DFT results

According to HSE06, the (111) surface plane of Mg6In2N in Fm-3m (20.4 Å slab) has a vacuum work function of 3.90 eV. At the HSE06+D3 level, a 2D form of AlB3N2P2 in Cm (thickness 1 layer) (remark: doubtful) shows an ionization potential (IP) of 5.98 eV.